Relaxed structures from a DFT study of acetylacetone (enol) adsorbed on hydroxylated α-Al2O3(1-102), with 4.1 terminal OH and 4.1 bridging OH per nm²

They can include metastable forms and reference structures, such as a clean host or a free molecule. Learned potentials proposed many of the starting structures, and made any amorphous part.

A slab (Al60C5H28O102), relaxed in r2SCAN+rVV10 with the first 65 atoms held:
195
Lattice="10.7983 0 0 0.6738 11.2722 0 0 0 34" pbc="T T F"
H 9.309 0.597 5
H 5.128 2.852 5.002
H 0.938 5.106 5
H 7.551 7.364 5.001
H 3.372 9.616 5.002
O 9.184 0.006 5.743
O 5 2.26 5.744
O 0.815 4.515 5.743
O 7.428 6.771 5.744
O 3.245 9.024 5.744
H 6.199 1.309 6.363
H 2.016 3.564 6.362
H 8.631 5.818 6.363
H 4.444 8.073 6.362
H 11.059 10.328 6.363
O 6.59 0.655 7.027
O 2.405 2.909 7.026
O 9.019 5.164 7.027
O 4.834 7.418 7.027
O 0.65 9.673 7.026
O 1.938 0.255 7.116
O 8.552 2.51 7.116
O 4.368 4.764 7.116
O 10.981 7.018 7.116
O 6.796 9.273 7.116
Al 8.48 0.653 7.254
Al 4.296 2.907 7.255
Al 10.91 5.162 7.255
Al 6.725 7.416 7.255
Al 2.541 9.671 7.255
Al 1.013 1.689 7.575
Al 7.627 3.944 7.575
Al 3.443 6.198 7.575
Al 10.056 8.452 7.575
Al 5.872 10.707 7.576
O 10.252 0.896 8.113
O 4.387 1.123 8.067
O 6.068 3.151 8.114
O 0.202 3.378 8.067
O 1.883 5.405 8.114
O 6.816 5.633 8.067
O 8.497 7.659 8.114
O 2.631 7.887 8.067
O 4.312 9.914 8.114
O 9.245 10.141 8.067
Al 2.867 0.288 8.807
Al 9.481 2.543 8.807
Al 5.297 4.797 8.807
Al 1.112 7.052 8.807
Al 7.726 9.306 8.807
Al 6.195 1.466 8.877
Al 2.01 3.721 8.877
Al 8.624 5.976 8.878
Al 4.439 8.23 8.877
Al 11.053 10.484 8.877
O 7.992 1.322 9.22
O 1.819 1.793 9.235
O 3.807 3.576 9.22
O 8.433 4.047 9.235
O 10.421 5.831 9.22
O 4.249 6.301 9.235
O 6.236 8.085 9.22
O 10.862 8.556 9.235
O 2.051 10.34 9.22
O 6.678 10.811 9.236
O 10.098 2.149 10.539
O 5.914 4.409 10.534
O 1.722 6.662 10.535
O 8.337 8.923 10.543
O 4.154 11.172 10.536
O 5.495 1.721 10.554
O 1.306 3.973 10.558
O 7.924 6.238 10.557
O 3.736 8.487 10.557
O 10.35 10.736 10.56
Al 8.591 0.921 10.902
Al 1.109 2.055 10.933
Al 4.4 3.175 10.899
Al 7.725 4.316 10.93
Al 11.018 5.433 10.899
Al 3.53 6.566 10.927
Al 6.834 7.698 10.905
Al 10.144 8.829 10.93
Al 2.649 9.945 10.903
Al 5.961 11.076 10.925
O 7.099 0.097 11.642
O 1.232 0.347 11.622
O 2.914 2.343 11.633
O 7.851 2.602 11.61
O 9.53 4.601 11.624
O 3.656 4.851 11.604
O 5.342 6.86 11.624
O 10.274 7.116 11.607
O 1.155 9.115 11.635
O 6.091 9.371 11.625
Al 3.03 0.636 12.331
Al 6.365 1.776 12.33
Al 9.665 2.888 12.31
Al 2.16 4.02 12.341
Al 5.47 5.146 12.294
Al 8.785 6.291 12.332
Al 1.273 7.402 12.312
Al 4.594 8.534 12.339
Al 7.896 9.66 12.344
Al 11.217 10.782 12.353
O 4.849 0.542 12.686
O 9.452 0.967 12.685
O 0.672 2.785 12.713
O 5.266 3.222 12.67
O 7.28 5.058 12.689
O 1.077 5.482 12.683
O 3.083 7.299 12.691
O 7.699 7.748 12.697
O 9.704 9.562 12.721
O 3.509 9.994 12.684
O 6.956 1.378 14.034
O 8.946 3.156 13.992
O 2.757 3.624 14.021
O 4.738 5.404 13.974
O 9.384 5.88 14.009
O 0.55 7.668 14.006
O 5.191 8.128 14.014
O 1.004 10.405 14.041
O 2.367 0.887 14.053
O 7.208 9.925 14.066
Al 4.536 3.474 14.335
Al 5.439 0.128 14.368
Al 8.767 1.208 14.363
Al 7.917 4.683 14.407
Al 0.376 5.731 14.366
Al 3.682 6.892 14.407
Al 6.997 8.021 14.381
Al 2.819 10.284 14.375
Al 1.326 2.366 14.46
Al 10.296 9.173 14.457
O 4.71 1.81 15.115
O 6.385 3.861 15.103
O 0.518 4.049 15.139
O 7.12 6.317 15.117
O 2.917 8.559 15.086
O 10.574 1.565 15.174
O 2.171 6.076 15.168
O 8.794 8.317 15.238
O 4.637 10.548 15.166
O 9.522 10.814 15.171
Al 9.759 3.256 15.64
Al 5.561 5.517 15.618
Al 1.367 7.773 15.653
Al 3.218 0.976 15.89
Al 6.501 2.171 15.862
Al 4.662 8.76 15.923
Al 8.04 9.962 15.898
Al 2.277 4.289 15.993
Al 8.876 6.543 16.017
Al 11.322 11.063 15.989
O 6.343 0.241 16.082
O 8.82 4.682 16.108
O 4.604 6.916 16.089
O 11.245 9.202 16.134
O 8.366 2.026 16.177
O 2.223 2.437 16.154
O 4.181 4.29 16.183
O 10.772 6.548 16.223
O 6.527 8.775 16.213
O 2.413 11.03 16.245
H 5.607 0.182 16.76
H 4.59 3.659 16.85
H 8.781 1.384 16.852
H 0.369 5.9 16.883
H 6.864 8.118 16.885
H 2.727 10.322 16.877
O 5.913 2.804 17.43
O 9.962 0.448 17.512
O 4.316 0.48 17.475
O 1.608 4.951 17.514
O 3.906 9.225 17.494
O 8.131 7.068 17.556
O 8.217 10.08 17.748
H 3.724 8.459 18.042
H 10.192 11.037 18.023
H 5.835 2.247 18.203
H 1.451 4.334 18.23
H 7.926 6.344 18.151
C 5.095 11.193 18.621
C 7.561 10.128 18.844
H 2.34 0.258 18.963
C 6.251 10.575 19.174
C 3.248 0.096 19.541
H 8.683 8.572 19.714
C 8.368 9.581 19.993
H 9.278 10.179 20.098
H 3.42 0.984 20.158
H 6.056 10.349 20.214
H 3.797 10.515 20.204
H 7.84 9.569 20.943

A slab (Al60C5H28O102), relaxed in r2SCAN+rVV10 with the first 65 atoms held:
195
Lattice="10.7983 0 0 0.6738 11.2722 0 0 0 34" pbc="T T F"
H 9.309 0.597 5
H 5.128 2.852 5.002
H 0.938 5.106 5
H 7.551 7.364 5.001
H 3.372 9.616 5.002
O 9.184 0.006 5.743
O 5 2.26 5.744
O 0.815 4.515 5.743
O 7.428 6.771 5.744
O 3.245 9.024 5.744
H 6.199 1.309 6.363
H 2.016 3.564 6.362
H 8.631 5.818 6.363
H 4.444 8.073 6.362
H 11.059 10.328 6.363
O 6.59 0.655 7.027
O 2.405 2.909 7.026
O 9.019 5.164 7.027
O 4.834 7.418 7.027
O 0.65 9.673 7.026
O 1.938 0.255 7.116
O 8.552 2.51 7.116
O 4.368 4.764 7.116
O 10.981 7.018 7.116
O 6.796 9.273 7.116
Al 8.48 0.653 7.254
Al 4.296 2.907 7.255
Al 10.91 5.162 7.255
Al 6.725 7.416 7.255
Al 2.541 9.671 7.255
Al 1.013 1.689 7.575
Al 7.627 3.944 7.575
Al 3.443 6.198 7.575
Al 10.056 8.452 7.575
Al 5.872 10.707 7.576
O 10.252 0.896 8.113
O 4.387 1.123 8.067
O 6.068 3.151 8.114
O 0.202 3.378 8.067
O 1.883 5.405 8.114
O 6.816 5.633 8.067
O 8.497 7.659 8.114
O 2.631 7.887 8.067
O 4.312 9.914 8.114
O 9.245 10.141 8.067
Al 2.867 0.288 8.807
Al 9.481 2.543 8.807
Al 5.297 4.797 8.807
Al 1.112 7.052 8.807
Al 7.726 9.306 8.807
Al 6.195 1.466 8.877
Al 2.01 3.721 8.877
Al 8.624 5.976 8.878
Al 4.439 8.23 8.877
Al 11.053 10.484 8.877
O 7.992 1.322 9.22
O 1.819 1.793 9.235
O 3.807 3.576 9.22
O 8.433 4.047 9.235
O 10.421 5.831 9.22
O 4.249 6.301 9.235
O 6.236 8.085 9.22
O 10.862 8.556 9.235
O 2.051 10.34 9.22
O 6.678 10.811 9.236
O 10.096 2.152 10.536
O 5.911 4.409 10.535
O 1.726 6.665 10.537
O 8.338 8.919 10.54
O 4.158 11.171 10.539
O 5.493 1.719 10.558
O 1.308 3.978 10.556
O 7.921 6.233 10.558
O 3.737 8.486 10.558
O 10.35 10.737 10.558
Al 8.586 0.92 10.901
Al 1.106 2.057 10.93
Al 4.405 3.177 10.899
Al 7.72 4.313 10.929
Al 11.014 5.434 10.899
Al 3.535 6.572 10.928
Al 6.837 7.696 10.905
Al 10.142 8.826 10.929
Al 2.648 9.942 10.901
Al 5.969 11.076 10.934
O 7.099 0.091 11.637
O 1.232 0.346 11.614
O 2.915 2.348 11.629
O 7.844 2.599 11.608
O 9.525 4.602 11.625
O 3.661 4.859 11.608
O 5.342 6.861 11.63
O 10.273 7.114 11.61
O 1.157 9.114 11.634
O 6.092 9.368 11.622
Al 3.049 0.635 12.308
Al 6.354 1.768 12.345
Al 9.65 2.889 12.303
Al 2.17 4.028 12.332
Al 5.469 5.148 12.303
Al 8.779 6.285 12.338
Al 1.28 7.402 12.307
Al 4.605 8.534 12.345
Al 7.894 9.658 12.342
Al 11.215 10.784 12.346
O 4.855 0.535 12.712
O 9.451 0.969 12.68
O 0.663 2.8 12.697
O 5.266 3.229 12.679
O 7.274 5.05 12.697
O 1.08 5.485 12.68
O 3.09 7.307 12.704
O 7.696 7.742 12.69
O 9.706 9.563 12.712
O 3.511 9.991 12.683
O 2.325 0.904 13.997
O 6.956 1.38 14.025
O 8.93 3.157 13.991
O 2.763 3.631 14.019
O 4.75 5.411 13.995
O 9.379 5.874 14.012
O 0.56 7.669 14.003
O 5.197 8.145 14.03
O 1.01 10.392 14.038
O 7.221 9.915 14.057
Al 8.745 1.216 14.356
Al 1.28 2.409 14.42
Al 4.561 3.486 14.354
Al 7.886 4.662 14.424
Al 0.37 5.737 14.354
Al 3.706 6.909 14.426
Al 7.016 8.029 14.39
Al 10.28 9.163 14.443
Al 2.812 10.248 14.358
Al 5.496 0.123 14.45
O 10.562 1.587 15.14
O 4.686 1.811 15.118
O 0.51 4.059 15.124
O 7.113 6.308 15.115
O 2.929 8.564 15.125
O 6.37 3.829 15.172
O 2.182 6.08 15.168
O 8.803 8.301 15.194
O 4.616 10.588 15.175
O 9.566 10.83 15.16
Al 3.141 1.009 15.643
Al 9.746 3.262 15.632
Al 1.379 7.756 15.644
Al 5.56 5.52 15.651
Al 8.037 10.026 15.894
Al 6.451 2.049 15.97
Al 2.277 4.297 15.976
Al 8.876 6.541 15.986
Al 4.698 8.796 15.963
Al 11.325 11.075 15.95
O 6.355 0.213 16.127
O 2.202 2.434 16.127
O 8.82 4.683 16.11
O 4.616 6.939 16.119
O 11.247 9.193 16.132
O 8.358 2.044 16.214
O 4.165 4.298 16.203
O 10.776 6.553 16.215
O 6.565 8.774 16.228
O 2.42 11.06 16.209
H 8.757 1.411 16.875
H 4.564 3.644 16.861
H 0.357 5.906 16.882
H 6.909 8.102 16.882
H 2.808 10.399 16.864
O 10.062 0.42 17.531
O 5.764 2.704 17.5
O 1.589 4.933 17.502
O 8.143 7.035 17.543
O 4.017 9.431 17.505
O 8.777 9.754 17.566
H 10.736 8.927 17.724
H 10.722 0.919 18.017
H 7.941 6.291 18.114
H 5.51 2.075 18.175
H 1.494 4.332 18.241
H 3.767 8.769 18.153
H 6.32 10.211 18.461
O 11.091 8.533 18.581
C 8.419 9.876 18.767
H 6.595 0.352 18.873
C 7.134 10.562 19.099
C 10.43 8.739 19.682
C 9.222 9.386 19.818
H 6.874 10.449 20.149
H 0.513 7.109 20.705
H 8.841 9.489 20.824
C 11.138 8.175 20.867
H 1.321 8.645 20.96
H 10.577 8.319 21.786

A slab (Al60C5H28O102), relaxed in r2SCAN+rVV10 with the first 65 atoms held:
195
Lattice="10.7983 0 0 0.6738 11.2722 0 0 0 34" pbc="T T F"
H 9.309 0.597 5
H 5.128 2.852 5.002
H 0.938 5.106 5
H 7.551 7.364 5.001
H 3.372 9.616 5.002
O 9.184 0.006 5.743
O 5 2.26 5.744
O 0.815 4.515 5.743
O 7.428 6.771 5.744
O 3.245 9.024 5.744
H 6.199 1.309 6.363
H 2.016 3.564 6.362
H 8.631 5.818 6.363
H 4.444 8.073 6.362
H 11.059 10.328 6.363
O 6.59 0.655 7.027
O 2.405 2.909 7.026
O 9.019 5.164 7.027
O 4.834 7.418 7.027
O 0.65 9.673 7.026
O 1.938 0.255 7.116
O 8.552 2.51 7.116
O 4.368 4.764 7.116
O 10.981 7.018 7.116
O 6.796 9.273 7.116
Al 8.48 0.653 7.254
Al 4.296 2.907 7.255
Al 10.91 5.162 7.255
Al 6.725 7.416 7.255
Al 2.541 9.671 7.255
Al 1.013 1.689 7.575
Al 7.627 3.944 7.575
Al 3.443 6.198 7.575
Al 10.056 8.452 7.575
Al 5.872 10.707 7.576
O 10.252 0.896 8.113
O 4.387 1.123 8.067
O 6.068 3.151 8.114
O 0.202 3.378 8.067
O 1.883 5.405 8.114
O 6.816 5.633 8.067
O 8.497 7.659 8.114
O 2.631 7.887 8.067
O 4.312 9.914 8.114
O 9.245 10.141 8.067
Al 2.867 0.288 8.807
Al 9.481 2.543 8.807
Al 5.297 4.797 8.807
Al 1.112 7.052 8.807
Al 7.726 9.306 8.807
Al 6.195 1.466 8.877
Al 2.01 3.721 8.877
Al 8.624 5.976 8.878
Al 4.439 8.23 8.877
Al 11.053 10.484 8.877
O 7.992 1.322 9.22
O 1.819 1.793 9.235
O 3.807 3.576 9.22
O 8.433 4.047 9.235
O 10.421 5.831 9.22
O 4.249 6.301 9.235
O 6.236 8.085 9.22
O 10.862 8.556 9.235
O 2.051 10.34 9.22
O 6.678 10.811 9.236
O 10.099 2.154 10.534
O 5.907 4.408 10.535
O 1.723 6.668 10.542
O 8.338 8.918 10.536
O 4.158 11.167 10.538
O 5.491 1.718 10.558
O 1.311 3.984 10.557
O 7.921 6.232 10.557
O 3.736 8.482 10.56
O 10.354 10.739 10.554
Al 8.584 0.921 10.899
Al 1.111 2.062 10.93
Al 4.404 3.179 10.899
Al 7.714 4.312 10.927
Al 11.019 5.443 10.905
Al 3.53 6.574 10.93
Al 6.834 7.691 10.903
Al 10.145 8.822 10.925
Al 2.651 9.939 10.901
Al 5.967 11.073 10.933
O 7.098 0.088 11.634
O 1.237 0.347 11.61
O 2.916 2.347 11.624
O 7.84 2.597 11.604
O 9.526 4.606 11.624
O 3.66 4.862 11.607
O 5.34 6.861 11.635
O 10.276 7.117 11.625
O 1.159 9.114 11.642
O 6.09 9.364 11.622
Al 3.052 0.634 12.309
Al 6.344 1.766 12.341
Al 9.655 2.892 12.294
Al 2.171 4.037 12.332
Al 5.457 5.148 12.312
Al 8.779 6.28 12.339
Al 1.282 7.406 12.344
Al 7.889 9.654 12.331
Al 11.223 10.794 12.33
Al 4.603 8.527 12.353
O 4.857 0.53 12.713
O 9.45 0.968 12.67
O 0.666 2.804 12.689
O 5.261 3.228 12.683
O 7.267 5.045 12.691
O 1.086 5.494 12.697
O 3.09 7.308 12.72
O 7.694 7.739 12.684
O 9.708 9.559 12.686
O 3.512 9.984 12.685
O 2.333 0.902 13.992
O 6.941 1.37 14.021
O 8.923 3.15 13.974
O 2.77 3.626 14.009
O 4.735 5.414 14.006
O 9.376 5.874 14.014
O 5.189 8.151 14.041
O 1.016 10.396 14.034
O 0.595 7.671 14.066
O 7.225 9.905 14.053
Al 8.72 1.22 14.335
Al 1.304 2.429 14.407
Al 4.561 3.477 14.366
Al 7.866 4.637 14.407
Al 0.383 5.767 14.381
Al 7.004 8.029 14.375
Al 10.298 9.145 14.368
Al 2.827 10.225 14.363
Al 5.511 0.112 14.46
Al 3.682 6.918 14.457
O 10.569 1.606 15.103
O 4.702 1.795 15.139
O 0.506 4.062 15.117
O 7.101 6.305 15.086
O 9.568 10.828 15.114
O 6.356 3.822 15.168
O 2.181 6.062 15.238
O 8.822 8.294 15.165
O 2.909 8.56 15.171
O 4.634 10.583 15.174
Al 3.146 1.002 15.64
Al 9.746 3.263 15.618
Al 5.551 5.519 15.654
Al 8.847 6.506 15.923
Al 1.426 7.707 15.898
Al 8.076 9.994 15.889
Al 11.36 11.189 15.861
Al 6.461 2.035 15.992
Al 2.262 4.288 16.017
Al 4.709 8.808 15.989
O 2.207 2.428 16.108
O 8.788 4.662 16.09
O 4.631 6.948 16.134
O 11.202 9.259 16.081
O 6.407 0.182 16.154
O 8.366 2.036 16.183
O 4.159 4.294 16.223
O 10.712 6.521 16.212
O 6.598 8.775 16.245
O 2.426 11.044 16.176
H 8.775 1.404 16.849
H 10.466 9.2 16.759
H 4.554 3.646 16.883
H 11.048 5.865 16.885
H 6.913 8.067 16.877
H 2.841 10.402 16.852
O 10.099 0.549 17.43
O 5.793 2.697 17.514
O 8.092 6.971 17.495
O 4.023 9.467 17.512
O 9.175 9.497 17.474
O 1.517 4.814 17.556
O 1.603 7.827 17.748
H 7.908 6.203 18.04
H 3.579 8.783 18.023
H 5.635 2.08 18.23
H 1.312 4.09 18.151
H 10.697 11.264 18.203
C 9.281 8.943 18.623
C 0.95 7.881 18.845
H 7.2 9.278 18.963
C 10.439 8.329 19.177
C 8.109 9.121 19.542
H 2.054 6.319 19.727
C 1.76 7.338 19.994
H 2.681 7.92 20.08
H 10.247 8.109 20.219
H 7.985 8.271 20.209
H 8.279 10.013 20.154
H 1.242 7.349 20.949
